First-principles data

Calculations on hydrogen interstitial near the heterointerface of an amorphous ZrO₂ film on amorphous Al₂O₃ (distance to interface 2 = 1.4 Å, in a-Al₂O₃, CN(O) = 1 at q = +1, CN(Zr) = 1 at q = -1, E_F - E_VBM(a-ZrO₂) = 0, μ referenced to H₂ molecules) with HISS (remark: one site in one model; the H stays a proton, with its electrons on the stack's own atoms; not checked against measurements) yield a defect formation energy E_f for q = 0 of 1.34 eV.
With hybrid DFT (HSE06), we obtain for Ba- and W-codoped o-Hf₀.₅Zr₀.₅O₂ (Pca2₁), Ba at 6.25% and W at 6.25% of the cation sublattice (zero external stress, one Hf₁₄Zr₁₄Ba₂W₂O₆₄ SQS supercell, one domain, index 1 for the long axis and 3 for the polar axis, pointing along P relative to fluorite) (remark: not checked against measurements) a second-order elastic constant C44 of 69 GPa, a second-order elastic constant C55 of 43 GPa and a second-order elastic constant C66 of 76 GPa.
Calculations on zinc replacing boron in titanium diboride (TiB<sub>2</sub>) in P6/mmm (Δμ<sub>i</sub> ≤ 0 and vacancy E<sub>f</sub> ≥ 0 as the only bounds on the rich limits, no limits from other compounds) with PBEsol on r²SCAN geometries (remark: not checked against measurements; may not be converged with the cell's size) yield a heat of solution of bulk zinc at the Ti-rich limit of 2.41 eV and a heat of solution of bulk zinc at the B-rich limit of 4.11 eV.
Calculations on a S–Zn defect pair (S_O–Zn_Ga) in β-Ga₂O₃ in C2/m (charge +1, on the O site with 3 Ga at 1.84 to 1.94 Å and the Ga site with 6 O at 1.94 to 2.07 Å, atom: O with 1 S at 1.71 Å and 2 Ga at 1.96 to 2.18 Å, 1.7 Å from the defect) with PBEsol ΔSCF on r²SCAN geometries (remark: such values missed their lab check) yield an O 1s core-level shift relative to the same site in the perfect crystal of 1.88 eV and a ΔE_B(O 1s) relative to the perfect-crystal O site average of 1.66 eV.
Calculations on the reaction Ni(dmap)2* → Ni(dmap)* + dmap* on Al/Ni-terminated NiAl(110) precovered with 1.2 dmap per nm² (1.64 nm² cell, dmap: 1-dimethylamino-2-propoxide) with harmonic transition-state theory on rev-vdW-DF2 (remark: this method missed its lab check on clean surfaces' barriers; the layer has a lower arrangement that the search missed; the search may have missed a lower arrangement of the layer; may be too fast, as any rise to the separated fragments isn't counted; DFT didn't follow the whole path) yield a decadic logarithm of the forward rate coefficient in s⁻¹ at 200 °C of 12.1, a decadic logarithm of the forward rate coefficient in s⁻¹ at 300 °C of 12.3 and a decadic logarithm of the forward rate coefficient in s⁻¹ at 400 °C of 12.5.
Calculations on a C atom (in C7H9; bonded to 3 C, and to Ir of the surface) of the adsorbed product of the step Ru(EtCp)2 → Ru(EtCp)* + EtCp* on pristine iridium (111) substrate (surface coverage 0.98 nm⁻²) with RPBE ΔSCF on r²SCAN+rVV10 geometries (remark: not checked against measurements; the product may have lower forms) yield a core-level C 1s binding-energy shift (relative to C bonded to 3 C and Ru in gaseous Ru(EtCp)2, after adding the adsorbate-free surface's work function) of -0.17 eV.
Calculations on an extra F atom in amorphous Ta4N (in one cell, at the highest saddle of the easiest endless path, with nearby atoms Ta 2.15, Ta 2.17, Ta 2.23, Ta 2.30 Å away) with DFT (r2SCAN) (remark: a learned potential made the glass) yield an imaginary vibrational wavenumber of the fluorine atom in a frozen host matrix, lowest of three modes of 16 cm-1, a frozen-host F vibrational frequency ν_2 (second of three in ascending order) of 271 cm-1 and a wavenumber of the highest of three localised fluorine modes in a rigid host of 419 cm-1.
Calculations on a freestanding 1.48-nm-thick (110)-oriented thin film of AlOs in Pm-3m (7-layer slab) with DFT (r2SCAN) (remark: not checked against measurements) yield an excess energy with respect to bulk at 0 K of 0.300 eV per atom and an excess energy per unit nominal surface area at 0 K of 2.65 J m-2.
With r²SCAN+rVV10//rev-vdW-DF2, we obtain for the reaction CH3CH2OH* → CH3CHOH* + H* on Mo(110) precovered with 2.3 acac per nm² (1.75 nm² cell, acac: acetylacetonate) (remark: the same calculation in rev-vdW-DF2 missed its lab check on clean surfaces' barriers; the layer has a lower arrangement that the search missed; the clean surface's cell may differ in width) a transition-state destabilisation relative to the clean surface, both energies referenced to the gas (positive = less stable) of 0.30 eV.
Calculations on a Zn atom (bonded to 4 O; 3.39 Å from the defect) at an O vacancy (charge 0; the missing O was bonded to 1 In and 3 Zn; nearest metals In at 2.1 Å, Zn at 2.2 Å, Zn at 2.5 Å, Zn at 2.7 Å and Zn at 3.1 Å) in In-Zn-O in the amorphous phase (In:Zn at. ratio 1:5) with DFT (r2SCAN) (remark: such values missed their lab check; a learned potential made the glass; it may ionize in a larger cell; the sign means little, as η is near 1) yield a ⁶⁷Zn quadrupole coupling C_Q (eQV_zz/h) of 16.5 MHz and an electric field gradient asymmetry parameter of 0.92.
Calculations on Pd on the In site (Pd_In) in InP (M_tot = 2 μ_B at q = +1, M_tot = 3 μ_B at q = 0) with DFT (r2SCAN) (remark: the same atoms are lower as another defect; the spin is unsure; such barriers missed their lab check, and real ones can be far lower) yield a classical electron capture barrier at charge +1 from the configuration coordinate diagram of 1.37 eV and a Marcus hole-capture barrier, q = 0 of 0.00 eV.
With DD-PBE0 on HSE06 geometries, we obtain for a N–Y defect pair (N_O–Y_Ti) in anatase O₂Ti (charge +1, spin 1/2, about Cs symmetry, nucleus: O with 1 N at 1.34 Å and 3 Ti at 2.03 to 2.66 Å, 1.34 Å from the atom with the most spin) an isotropic part of the ¹⁷O hyperfine tensor of -26.6 MHz, an electron–nuclear dipolar coupling constant T for ¹⁷O (A∥ = A_iso + 2T) of -52.8 MHz, a ¹⁷O C_Q of -10.2 MHz and a spin density integrated over the atom's Voronoi cell of 0.294 electrons.
Calculations on V at the Σ5 (210)[001] symmetric tilt grain boundary in fcc Cu (one solute atom per 0.86 nm²) with DFT-PBEsol (remark: only its sign in r2SCAN was checked against measurements) yield a solute-induced change in the work of separation per solute atom in the Rice-Wang model, solute staying where cleavage leaves it (negative = embrittling) of 0.65 eV.
With DFT (r2SCAN), we obtain for S on the O site (S_O) in MgO₂Zn in Pmc2₁ (ordered alloy, 2a site coordinated by 2 Mg and 2 Zn at an average distance of 1.98 Å) a Bader charge on S for defect charge state q = +2 of -0.28 e, a Bader charge on S for defect charge state q = +1 of -1.06 e and a Bader charge on S for defect charge state q = 0 of -1.32 e.
With r²SCAN+rVV10, we obtain for a top Al atom (originally bonded to 6 F) carrying 2 NMe3 on sixfold-coordinated site on the α-AlF₃ (01-12) surface (periodic surface cell, 1.92 nm² in area) (remark: a state may be metastable) a Bader net atomic charge (NAC) of Al of 2.60 e, an overall QTAIM (Bader) charge of the ligands of 0.16 e, an outward relaxation of the Al atom of 2.32 Å, a d_min(Al–surface) of 1.86 Å and a number of surface atoms still bonded to the Al atom of 3.
With ωB97M-V/SMD//B3LYP-D4, we obtain for the Si–Si bond-breaking reaction in H2O solution between the NH₂O⁻ anion and a corner SiF-Si unit of the H-saturated Si10 cage representing a silicon (111) facet (3 additional explicit water molecules, 1 M etchant, associative mechanism) (remark: this method missed its lab check) a G(reactant complex) − G(separated reactants) at 25 °C of 23.9 kJ/mol, a Gibbs free energy of the first transition state (Si-O bond formation) relative to the separated reactants at 25 °C of 29.5 kJ/mol, a relative free energy ΔG of the adduct IM1 at 25 °C (separated reactants taken as zero) of -22.3 kJ/mol, a Gibbs energy of the second transition state relative to the separated reactants (Si-O forms and Si-Si breaks, 25 °C) of 22.9 kJ/mol, a free energy of intermediate 2, with the bond cleaved and a new group on the centre, relative to the isolated reactants at 25 °C of 13.8 kJ/mol and a Gibbs free energy of TS3 (H transfer) relative to the separated reactants at 25 °C of 14.7 kJ/mol.
With PBEsol ΔSCF on r²SCAN+rVV10 geometries, we obtain for a Cl atom (bonded to 3 Co of the surface; one of 3 alike) of the adsorbed product of the step MoCl3* → MoCl2* + Cl* (earlier: MoCl5 dissociates at its bond to Cl, then the fragment gives Cl to the face) on pristine cobalt (0001) substrate (surface coverage 1.19 nm⁻²) (remark: not checked against measurements; the product may have lower forms) a Cl 2p3/2 binding energy shift relative to Cl bonded to H in gas-phase HCl (work function of the adsorbate-free surface added) of -3.65 eV.
Calculations on an isolated La atom dissolved in low-density a-SiO₂ (+2 charge state, Fermi level at the middle of the gap, averaged over supercells using the most stable site in each) with r²SCAN+rVV10 on r²SCAN geometries (remark: not checked against measurements; the glass is a bond-switching model) yield a solution energy relative to bulk La of -0.32 eV and a solution energy with a gas-phase La atom as reference of -4.54 eV.
Calculations on Mo occupying Ru sites at the coincidence-lattice interface of RuAl(110) against Si-terminated SiC(111) of the 3C polytype (one solute per 1.64 nm² of interface, lattice-matched at 13:20 surface cells with a 16.1° twist, mismatch strain of 0.8% and -1.3% taken up by SiC) with DFT (r2SCAN) (remark: not checked against measurements; an idealized interface, with no sites tried inside the SiC; the host has moments that may be an artifact; includes a transfer of charge that parted faces wouldn't have) yield a solute energy on the SiC fracture surface minus that on a substitutional site in bulk RuAl of 0.60 eV.
With DFT (r2SCAN), we obtain for Ru in Fm-3m (under equibiaxial tensile strain in the (100) plane, relaxed along the normal) (remark: run without spin, though a magnetic state lies lower at the highest stress; past the first instability in r2SCAN) an average in-plane true stress at 6% biaxial strain of 25.4 GPa, an average in-plane true stress at 8% biaxial strain of 30.9 GPa, an average in-plane true stress at 10% biaxial strain of 34.2 GPa, an average in-plane true stress at 11.3% biaxial strain of 35.0 GPa, an average in-plane true stress at 12% biaxial strain of 34.9 GPa and an average in-plane true stress at 12.5% biaxial strain of 34.2 GPa.
With rev-vdW-DF2, we obtain for Si-terminated PtSi(011) with one Pt atom 4.0 Å below the surface replaced by Nb (unit cell with b < a < c) (remark: this method missed its lab check on pure metals) an E_sub (Nb replacing Pt, solid Nb and Pt as references) of 0.80 eV.
Calculations on the recoil ejection of H from the surface of Si₃N₄(0001) (β phase, OH coverage: 6.0 nm⁻², NH coverage: 6.0 nm⁻²) (one trajectory with 5.403 eV imparted along the outward normal to H lying 0.69 Å below the uppermost atom and held to the surface by 1 H-N bond, 1.50 nm² surface cell at 0 K) with r²SCAN molecular dynamics yield a m(H) within the atomic spheres at t = 1.77 fs of 0.00 Bohr magnetons, a m(H) within the atomic spheres at t = 4.14 fs of 0.00 Bohr magnetons, a m(H) within the atomic spheres at t = 8.88 fs of 0.32 Bohr magnetons, a m(H) within the atomic spheres at t = 15.84 fs of 0.38 Bohr magnetons, a m(H) within the atomic spheres at t = 24.07 fs of 0.38 Bohr magnetons and a m(H) within the atomic spheres at t = 31.26 fs of 0.38 Bohr magnetons.
Calculations on an O atom (bonded to 2 Si at 1.62 Å with an angle of 131°; 3.5 Å from the defect's centre; 2.0 Å into the amorphous SiO2 from the interface) at a Si dangling bond (backed by three Si) with added Cl (charge 0; 0.4 Å into the Si from the interface) in a stack of nitrided SiO2 on Si(001) with r²SCAN ΔSCF on HSE06 geometries (remark: atoms' shifts narrowly missed their lab check; one small model of the interface) yield a XPS binding-energy shift of O 1s from the same atom's defect-free value of -0.13 eV.
With DFT (r2SCAN), we obtain for Rh on La's site in rhombohedral LaAlO3 in R-3c a shortest Rh–O separation, defect charge -2 of 2.31 Å, a Rh dopant offset from the lattice site at q = -2 of 0.54 Å, a shortest Rh–O separation, defect charge -3 of 2.40 Å and a Rh dopant offset from the lattice site at q = -3 of 0.48 Å.